In6AlPSb6 (space group P1), neutral V(Sb) center (site 6 of 6), 28-site supercell, all Δμ = 0 relative to the elemental phases / optB88-vdW (remark: doubtful: it includes the strain energy of another functional's geometry) / formation energy 1.70 eV
Hf2Pt2GaBi (1 1 0) surface (space group I-42d), 4.5 Å thick / MS1 (remark: doubtful: it includes the strain energy of another functional's geometry) / E_surf 1.60 J m-2
BaYIn2 (1 1 0) surface (space group P4/mmm), 8.3 Å thick / DFT (r2SCAN) / E_surf 0.62 J m-2
Sr2MgAg (1 1 0) surface (space group P4/mmm), 8.3 Å thick / mBEEF / E_vac − EF 2.62 eV